Calculated properties

TiNbN2 [Pmma] by HSE -> computed E_gap 0.0 eV
ordered Ba0.5Sr0.5TaO3 [P4/mmm], +2.4% shear strain between [001] and [110] by HSE -> computed E_gap 0.0 eV
Si3C [C2/m], -1.5% biaxial strain in the (001) plane by HSE -> computed E_gap 0.0 eV
SrBiS2Cl [C2/m] by HSE -> computed E_gap 2.6 eV
Rb2BeO2 [I4/mmm], on the lattice of K2BeO2 by HSE -> computed E_gap 4.5 eV
Y4CNS2 [P2/m] by OFR2 -> computed E_gap 0.0 eV
Ta3WO6 [R3] by HSE -> computed E_gap 0.0 eV
MgCd5S2Te4 [P3m1], at 6 GPa by TM -> computed E_gap 0.4 eV
AuBr [I41/amd] by GGA-PBEsol -> computed E_gap 1.7 eV
TiV5 [C2/m] by HSE (remark: doubtful: it relaxed to a cell whose proportions differ from the given one's by over 8%) -> computed E_gap 0.0 eV
BaZnO2 [Cmcm], at 8 GPa by HSE -> computed E_gap 4.2 eV
CaGa2O4 [P21] by HSE -> computed E_gap 4.8 eV
ordered AlTe0.75Se0.25At [P1], at 0.5 GPa by DFT-LDA -> computed E_gap 1.0 eV
Al2Ti4O11 [P-1] by HSE06+D3(BJ) -> computed E_gap 4.3 eV
Pd5SnGe [P4/mmm] by HSE -> computed E_gap 0.0 eV
B2 SrO by N12 -> computed E_gap 2.7 eV; vs experiment: SrO (Fm-3m): band gap = 5.7 eV